Q: What does HSE06 on r2SCAN geometries give for an H atom (neighbours Zn at 1.65 Å (which has 3 O), In at 2.16 Å (4 O); nearest O at 2.81 and 2.87 Å) at an O vacancy holding one H (charge 0; as H on metal; the missing O was bonded to 1 In, 1 Ga and 1 Zn; nearest metals Zn at 1.9 Å, In at 2.2 Å, Ga at 2.9 Å, Zn at 3.3 Å and Zn at 3.7 Å) in amorphous In-Ga-Zn oxide (In:Ga:Zn = 1:3:2) (remark: not checked against measurements; a learned potential made the glass; this form is never the stable one in HSE06)?
A: The isotropic part of the ¹H hyperfine tensor is 90 MHz, the A_min(¹H) (hyperfine principal value of smallest magnitude) is 86.0 MHz, the ¹H A-tensor principal value (middle by absolute value) is 87.0 MHz and the principal hyperfine parameter A_ii of ¹H (largest in magnitude) is 97.0 MHz.

Task: estimate the LAK on r2SCAN geometries result for an H atom (neighbours Zn at 1.75 Å (which has 4 O), Zn at 1.82 Å (3 O); nearest O at 2.33 and 2.44 Å) with the most spin in its sphere at interstitial H (charge 0; as H on metal; nearest metals Zn at 1.7 Å, Zn at 1.8 Å, In at 2.9 Å, In at 3.3 Å and In at 3.5 Å) in amorphous 2:1:2 indium-gallium-zinc oxide (remark: a learned potential made the glass; the structure isn't a minimum in HSE06; this form is never the stable one in HSE06).
Answer: isotropic part of the ¹H hyperfine tensor 743 MHz, A_min(¹H) (hyperfine principal value of smallest magnitude) 740 MHz, ¹H A-tensor principal value (middle by absolute value) 742 MHz and principal hyperfine parameter A_ii of ¹H (largest in magnitude) 746 MHz

Q: What does r²SCAN give for an H atom (neighbours Zn at 1.70 Å (which has 3 O), Zn at 1.73 Å (3 O); nearest O at 2.63 and 2.65 Å) with the most spin in its sphere at interstitial H (charge 0; as H on metal; nearest metals Zn at 1.7 Å, Zn at 1.7 Å, Ga at 3.1 Å, Ga at 3.2 Å and Zn at 3.4 Å) in amorphous InGaZnO4 (remark: a learned potential made the glass; the structure isn't a minimum in HSE06; this form is never the stable one in HSE06)?
A: The isotropic part of the ¹H hyperfine tensor is 398 MHz, the A_min(¹H) (hyperfine principal value of smallest magnitude) is 397 MHz, the ¹H A-tensor principal value (middle by absolute value) is 398 MHz and the principal hyperfine parameter A_ii of ¹H (largest in magnitude) is 400 MHz.

Task: estimate the r²SCAN result for an H atom (neighbours In at 1.84 Å (which has 5 O), In at 1.96 Å (4 O); nearest O at 2.79 and 2.80 Å) at an O vacancy holding one H (charge 0; as H on metal; the missing O was bonded to 3 In; nearest metals In at 2.0 Å, In at 2.1 Å, In at 2.1 Å, Ga at 3.5 Å and In at 3.8 Å) in amorphous In-Ga-Zn oxide (In:Ga:Zn = 3:1:1) (remark: not checked against measurements; a learned potential made the glass; it may ionize in a larger cell; this form is never the stable one in HSE06).
Answer: isotropic part of the ¹H hyperfine tensor 102 MHz, A_min(¹H) (hyperfine principal value of smallest magnitude) 99.0 MHz, ¹H A-tensor principal value (middle by absolute value) 101 MHz and principal hyperfine parameter A_ii of ¹H (largest in magnitude) 106 MHz

Task: estimate the LAK on r2SCAN geometries result for an H that isn't a hydroxyl's at an O vacancy holding one H (charge 0; with one electron trapped on metals) in amorphous Ga-Zn oxide (Ga:Zn = 1:2) (remark: not checked against measurements; a learned potential made the glass; such forms are almost never the stable ones; some sites may ionize in a larger cell).
Answer: mean ¹H Fermi contact hyperfine coupling across 10 sites 19 MHz, minimum isotropic ¹H hyperfine coupling constant over 10 sites -1 MHz, maximum ¹H Fermi contact term among 10 sites 54 MHz, ¹H isotropic hyperfine coupling (A_iso) scatter (1σ, N = 10 sites) 20 MHz, isotropic ¹H hyperfine coupling (mean over the 3 sites where it's bonded to 1 Ga and 1 Zn) 18 MHz and isotropic ¹H hyperfine coupling (mean over the 3 sites where it's bonded to 2 Zn) 13 MHz

Task: estimate the LAK on r2SCAN geometries result for an H atom (neighbours Zn at 1.58 Å (which has 3 O), Zn at 1.71 Å (4 O); nearest O at 2.51 and 2.73 Å) at an O vacancy holding one H (charge 0; as H on metal; the missing O was bonded to 1 Ga and 2 Zn; nearest metals Zn at 1.5 Å, Zn at 2.1 Å, Ga at 2.7 Å, Ga at 3.0 Å and Ga at 3.4 Å) in amorphous Ga-Zn-O with Ga:Zn = 1:1 (remark: not checked against measurements; a learned potential made the glass; this form is never the stable one in HSE06).
Answer: isotropic part of the ¹H hyperfine tensor 9.9 MHz, A_min(¹H) (hyperfine principal value of smallest magnitude) 8.7 MHz, ¹H A-tensor principal value (middle by absolute value) 9.2 MHz and principal hyperfine parameter A_ii of ¹H (largest in magnitude) 11.8 MHz

Task: estimate the r²SCAN result for an H atom (neighbours In at 1.83 Å (which has 4 O), In at 2.12 Å (5 O); nearest O at 2.71 and 2.72 Å) at an O vacancy holding two H (charge +1; as two H on metals; the missing O was bonded to 2 In and 1 Zn; nearest metals Zn at 1.8 Å, In at 2.1 Å, In at 2.2 Å, In at 3.2 Å and In at 3.4 Å) in amorphous In-Zn oxide (In:Zn = 1:1) (remark: a learned potential made the glass; the structure isn't a minimum in HSE06; this form is never the stable one in HSE06).
Answer: isotropic part of the ¹H hyperfine tensor 100 MHz, A_min(¹H) (hyperfine principal value of smallest magnitude) 98.0 MHz, ¹H A-tensor principal value (middle by absolute value) 99.0 MHz and principal hyperfine parameter A_ii of ¹H (largest in magnitude) 103 MHz

Q: What does LAK on r2SCAN geometries give for an H atom (neighbours Ga at 2.13 Å (which has 4 O), Ga at 2.17 Å (4 O); nearest O at 1.93 and 2.25 Å) with the most spin in its sphere at interstitial H (charge 0; as H on metal; nearest metals Ga at 2.1 Å, Ga at 2.2 Å, Ga at 2.9 Å, Ga at 2.9 Å and In at 3.1 Å) in amorphous In-Ga-O with In:Ga = 1:5 (remark: a learned potential made the glass; the structure isn't a minimum in HSE06; this form is never the stable one in HSE06)?
A: The isotropic part of the ¹H hyperfine tensor is 1116 MHz, the A_min(¹H) (hyperfine principal value of smallest magnitude) is 1108 MHz, the ¹H A-tensor principal value (middle by absolute value) is 1115 MHz and the principal hyperfine parameter A_ii of ¹H (largest in magnitude) is 1124 MHz.

Q: What does r²SCAN give for an H atom (neighbours Zn at 1.65 Å (which has 3 O); nearest O at 2.73 and 2.78 Å) at an O vacancy holding one H (charge 0; as H on metal; the missing O was bonded to 2 In and 2 Zn; nearest metals Zn at 2.0 Å, In at 2.1 Å, In at 2.4 Å, Zn at 3.0 Å and Zn at 3.1 Å) in amorphous In-Zn-O with In:Zn = 1:3 (remark: not checked against measurements; a learned potential made the glass; this form is never the stable one in HSE06)?
A: The isotropic part of the ¹H hyperfine tensor is 111 MHz, the A_min(¹H) (hyperfine principal value of smallest magnitude) is 108 MHz, the ¹H A-tensor principal value (middle by absolute value) is 108 MHz and the principal hyperfine parameter A_ii of ¹H (largest in magnitude) is 117 MHz.

Task: estimate the LAK on r2SCAN geometries result for an H atom (neighbours Ga at 1.58 Å (which has 3 O); nearest O at 2.69 and 2.75 Å) at an O vacancy holding one H (charge 0; as H on metal; the missing O was bonded to 2 Ga; nearest metals Ga at 1.6 Å, Ga at 1.9 Å, Ga at 2.6 Å, In at 3.2 Å and Ga at 3.5 Å) in amorphous In-Ga-O with In:Ga = 1:2 (remark: not checked against measurements; a learned potential made the glass; it may ionize in a larger cell; this form is never the stable one in HSE06).
Answer: isotropic part of the ¹H hyperfine tensor 164 MHz, A_min(¹H) (hyperfine principal value of smallest magnitude) 161 MHz, ¹H A-tensor principal value (middle by absolute value) 162 MHz and principal hyperfine parameter A_ii of ¹H (largest in magnitude) 170 MHz

Q: What does HSE06 on r2SCAN geometries give for an H atom (neighbours Ga at 1.60 Å (which has 3 O), Ga at 2.20 Å (3 O), In at 2.23 Å (4 O); nearest O at 2.65 and 2.69 Å) at an O vacancy holding one H (charge 0; as H on metal; the missing O was bonded to 1 In, 2 Ga and 1 Zn; nearest metals Ga at 1.7 Å, In at 1.8 Å, Ga at 2.1 Å, Zn at 2.6 Å and Zn at 3.6 Å) in amorphous 1:2:1 indium-gallium-zinc oxide (remark: not checked against measurements; a learned potential made the glass; this form is never the stable one in HSE06)?
A: The isotropic part of the ¹H hyperfine tensor is 114 MHz, the A_min(¹H) (hyperfine principal value of smallest magnitude) is 105 MHz, the ¹H A-tensor principal value (middle by absolute value) is 107 MHz and the principal hyperfine parameter A_ii of ¹H (largest in magnitude) is 130 MHz.

Q: What does LAK on r2SCAN geometries give for an H atom (neighbours Zn at 1.77 Å (which has 3 O), Zn at 1.78 Å (5 O), Zn at 1.80 Å (5 O); nearest O at 2.40 and 2.46 Å) at interstitial H (charge 0; as H on metal; nearest metals Zn at 1.8 Å, Zn at 1.8 Å, Zn at 1.8 Å, In at 2.9 Å and Zn at 3.3 Å) in amorphous 5:1:6 indium-gallium-zinc oxide (remark: a learned potential made the glass; the structure isn't a minimum in HSE06; this form is never the stable one in HSE06)?
A: The isotropic part of the ¹H hyperfine tensor is 409 MHz, the A_min(¹H) (hyperfine principal value of smallest magnitude) is 408 MHz, the ¹H A-tensor principal value (middle by absolute value) is 409 MHz and the principal hyperfine parameter A_ii of ¹H (largest in magnitude) is 410 MHz.